{"compound": "ordered Cd0.5Hg0.25Zn0.25Se", "space_group": "P-4m2", "system": "neutral vacant zinc site (Va_Zn), 32-atom cell, μi = μi(pure element)", "method": "mBEEF", "defect formation energy [eV]": 3.53}
{"compound": "ordered PbS0.875Se0.125", "space_group": "Cmmm", "system": "neutral antisite selenium on the sulfur sublattice (Se_S) (site 3 of 3), 32-atom cell, μi = μi(pure element)", "method": "hybrid DFT (HSE06)", "remark": "doubtful: it includes the strain energy of another functional's geometry", "defect formation energy [eV]": 0.05}
{"compound": "Ti6Ru7Al16", "space_group": "Fm-3m", "system": "neutral Al-on-Ti antisite, 29-atom cell, from the pure elements", "method": "DFT (r2SCAN)", "defect formation energy [eV]": -0.91}
{"compound": "Ag1 Ge4 Ir3 La2", "space_group": "C222", "system": "neutral interstitial lanthanum (La_i), 30-atom cell, μi = μi(pure element)", "method": "DFT-PBEsol", "defect formation energy [eV]": 3.69}
{"compound": "In6 La1 Y1", "space_group": "P-6m2", "system": "neutral antisite yttrium on the indium sublattice (Y_In) (site 2 of 2), 24-atom cell, μi = μi(pure element)", "method": "DFT-PBEsol", "defect formation energy [eV]": 0.11}
{"compound": "Pd1 Pt6 Ru1", "space_group": "P4/mmm", "system": "neutral vacant palladium site (Va_Pd), 32-atom cell, μi = μi(pure element)", "method": "DFT (r2SCAN)", "defect formation energy [eV]": 0.86}
{"compound": "ordered In0.875Al0.125P0.125As0.875", "space_group": "Pmm2", "system": "neutral antisite indium on the arsenic sublattice (In_As) (site 7 of 7), 32-atom cell, μi = μi(pure element)", "method": "hybrid DFT (HSE06)", "remark": "doubtful: it includes the strain energy of another functional's geometry", "defect formation energy [eV]": 2.58}
{"compound": "ordered In0.75Al0.25N", "space_group": "Pc", "system": "neutral vacant nitrogen site (Va_N) (site 3 of 4), 32-atom cell, μi = μi(pure element)", "method": "DFT (r2SCAN)", "defect formation energy [eV]": 2.70}
{"compound": "Al2 Cu1 Mg1 Pd2 Y3", "space_group": "Amm2", "system": "neutral vacant yttrium site (Va_Y) (site 2 of 2), 36-atom cell, μi = μi(pure element)", "method": "DFT-PBEsol", "defect formation energy [eV]": 3.18}
{"compound": "B1 Sn3 Zr5", "space_group": "P6_3/mcm", "system": "neutral vacant tin site (Va_Sn), 36-atom cell, μi = μi(pure element)", "method": "optB86b-vdW", "remark": "doubtful: it includes the strain energy of another functional's geometry", "defect formation energy [eV]": 3.81}
{"compound": "Y8Ru", "space_group": "P-62m", "system": "neutral B interstitial, 27-atom cell, Y-rich", "method": "DFT (r2SCAN)", "defect formation energy [eV]": 0.17}
{"compound": "Al1 C1 Nb1 W1", "space_group": "P-3m1", "system": "neutral antisite aluminum on the niobium sublattice (Al_Nb), 32-atom cell, μi = μi(pure element)", "method": "hybrid DFT (HSE06)", "remark": "doubtful: it includes the strain energy of another functional's geometry", "defect formation energy [eV]": 1.79}
{"compound": "As3 Be4 Na1", "space_group": "P4/mmm", "system": "neutral hydrogen in an interstitial position (H_i), 64-atom cell, μi = μi(pure element)", "method": "DFT (r2SCAN)", "defect formation energy [eV]": 2.45}
{"compound": "Au7 Ga1 Sb2 Sn2", "space_group": "I4/mmm", "system": "neutral antisite tin on the gold sublattice (Sn_Au) (12-fold site), 24-atom cell, μi = μi(pure element)", "method": "SOGGA", "remark": "doubtful: it includes the strain energy of another functional's geometry", "defect formation energy [eV]": 0.49}
{"compound": "Ag5 Au6 Ge1", "space_group": "Immm", "system": "neutral antisite silver on the gold sublattice (Ag_Au) (next to 6 Ag, 4 Au and 2 Ge), 36-atom cell, μi = μi(pure element)", "method": "N12", "remark": "doubtful: it includes the strain energy of another functional's geometry", "defect formation energy [eV]": 0.04}
{"compound": "Se10 Sn2 Ti1 Zr2", "space_group": "C2/m", "system": "neutral vacant selenium site (Va_Se) (next to 1 Ti and 2 Zr), 30-atom cell, μi = μi(pure element)", "method": "rVV10", "defect formation energy [eV]": 2.12}
{"compound": "In3Ga4AlAs8", "space_group": "Cm", "system": "neutral In interstitial, 32-atom cell, from the pure elements", "method": "DFT (r2SCAN)", "remark": "doubtful", "defect formation energy [eV]": 3.22}
{"compound": "C4 Si3 Ti1", "space_group": "Amm2", "system": "neutral vacant silicon site (Va_Si) (site 1 of 2), 64-atom cell, μi = μi(pure element)", "method": "hybrid DFT (HSE06)", "remark": "doubtful: it includes the strain energy of another functional's geometry", "defect formation energy [eV]": 5.01}
{"compound": "Ag1 Pt9 Y2", "space_group": "P4/mmm", "system": "neutral antisite silver on the platinum sublattice (Ag_Pt) (site 4 of 4), 24-atom cell, μi = μi(pure element)", "method": "optB88-vdW", "remark": "doubtful: it includes the strain energy of another functional's geometry", "defect formation energy [eV]": 0.37}
{"compound": "C2 In1 S1 Zr4", "space_group": "P-6m2", "system": "neutral vacant carbon site (Va_C), 32-atom cell, μi = μi(pure element)", "method": "hybrid DFT (HSE06)", "remark": "doubtful: it includes the strain energy of another functional's geometry", "defect formation energy [eV]": 3.51}
{"compound": "ordered Hf0.25Zr0.25Ti0.5Si2", "space_group": "Pmm2", "system": "neutral vacant titanium site (Va_Ti) (site 1 of 2), 48-atom cell, μi = μi(pure element)", "method": "hybrid DFT (HSE06)", "remark": "doubtful: it includes the strain energy of another functional's geometry", "defect formation energy [eV]": 3.20}
{"compound": "Al1 Mo1 N2 Ta2", "space_group": "P2_1/m", "system": "neutral vacant molybdenum site (Va_Mo), 24-atom cell, μi = μi(pure element)", "method": "DFT (LDA)", "remark": "doubtful: it includes the strain energy of another functional's geometry", "defect formation energy [eV]": 2.22}
{"compound": "Ag1 Cu1 Sn1 Te3", "space_group": "P2_1/m", "system": "neutral hydrogen in an interstitial position (H_i), 24-atom cell, μi = μi(pure element)", "method": "DFT (r2SCAN)", "defect formation energy [eV]": 0.39}
{"compound": "O6 Pb1 Sc2 Zr1", "space_group": "R3", "system": "neutral interstitial lead (Pb_i), 30-atom cell, μi = μi(pure element)", "method": "hybrid DFT (HSE06)", "defect formation energy [eV]": 6.46}